{"compound": "KLiPdCl6", "space_group": "P312", "method": "rSCAN", "remark": "doubtful: it includes the strain energy of another functional's geometry", "formation energy from the elements [eV/atom]": -1.25}
{"compound": "Rb2PbGe2Se4", "space_group": "C2/m, no. 12", "method": "LDA", "remark": "doubtful: it includes the strain energy of another functional's geometry", "formation energy from the elements [eV/atom]": -0.70}
{"compound": "Au5Zn4Ge", "space_group": "P4/mmm, no. 123", "method": "vdW-DF", "remark": "doubtful: it includes the strain energy of another functional's geometry", "formation energy from the elements [eV/atom]": -0.05}
{"compound": "Ag3Te", "space_group": "P6_3/mmc, no. 194", "method": "PET-MAD-S 1.6 (machine-learned potential)", "formation energy from the elements [eV/atom]": -0.01}
{"compound": "Hf6Sb2As", "space_group": "P-62m, no. 189", "method": "PBEsol", "formation energy from the elements [eV/atom]": -0.61}
{"compound": "NbSnPb", "space_group": "Cc", "method": "PBEsol", "formation energy from the elements [eV/atom]": -0.04}
{"compound": "Ga2MnWO8", "space_group": "Cmmm, no. 65", "method": "r2SCAN+rVV10", "remark": "doubtful: it includes the strain energy of another functional's geometry", "formation energy from the elements [eV/atom]": -2.16}
{"compound": "MoIr2", "space_group": "I4_1/amd, no. 141", "method": "HSE06", "remark": "doubtful: it includes the strain energy of another functional's geometry", "formation energy from the elements [eV/atom]": -0.31}
{"compound": "BeCu2Cl4", "space_group": "I-42m", "method": "r²SCAN", "formation energy from the elements [eV/atom]": -1.02}
{"compound": "BaSrMgAs2", "space_group": "Cmc2_1, no. 36", "method": "PET-MAD-S 1.6 (machine-learned potential)", "formation energy from the elements [eV/atom]": -1.31}
{"compound": "Ag2Cu5", "space_group": "I4/mmm", "method": "MACE-MPA-0 (machine-learned potential)", "formation energy from the elements [eV/atom]": 0.05}
{"compound": "In3Ga2SbAs4", "space_group": "Cm, no. 8", "method": "r²SCAN", "formation energy from the elements [eV/atom]": -0.35}
{"compound": "SrMg2CrN4", "space_group": "Pmn2_1, no. 31", "method": "MS-PBEl", "remark": "doubtful: it includes the strain energy of another functional's geometry", "formation energy from the elements [eV/atom]": -0.62}
{"compound": "diindium sulfide", "space_group": "P31m, no. 157", "method": "r²SCAN", "formation energy from the elements [eV/atom]": -0.40}
{"compound": "PdAgO2", "space_group": "P2/m, no. 10", "method": "MACE-MPA-0+D3(BJ) (machine-learned potential)", "formation energy from the elements [eV/atom]": -0.40}
{"compound": "Sr3RuC4", "space_group": "C2/m", "method": "r²SCAN", "formation energy from the elements [eV/atom]": -0.16}